Computed values

| compound | space group | case | functional | electronic dielectric constant with a scissor shift to the HSE06 band gap | static dielectric constant with the band gap corrected to the HSE06 value |
|---|---|---|---|---|---|
| ordered W₀.₅Mo₀.₅S₂ | P-6m2 | carriers: holes | PBEsol, with the gap widened to HSE06's | 11.1 | 11.2 |
| Ba₂CuBi | Fm-3m | carriers: electrons | PBEsol, with the gap widened to HSE06's | 26.8 | 45.6 |
| CuAlTe2 | Pmc21 | carriers: electrons | PBEsol, with the gap widened to HSE06's | 8.1 | 9.5 |
| Ge₃Ir₂S₃ | R-3 | carriers: holes | PBEsol, with the gap widened to HSE06's | 14.4 | 20.6 |